Simulation summary

antiferrodistortive SrTiO₃, Au_Ti defect, charge -2, spin 1/2, about C1 symmetry, nucleus: Ti with 6 O at 1.82 to 2.07 Å, 3.9 Å from the atom with the most spin
functional: DFT-HSE06
remark: hardly checked against measurements for such a metal; this charge is never the stable one; some of the distortion may be the host's own
principal ⁴⁷Ti hyperfine value (smallest in size): -4.12 MHz
principal ⁴⁷Ti hyperfine value (middle in size): -4.43 MHz
principal ⁴⁷Ti hyperfine value (largest in size): -7.87 MHz
core-polarization part of the isotropic ⁴⁷Ti hyperfine coupling: 1.83 MHz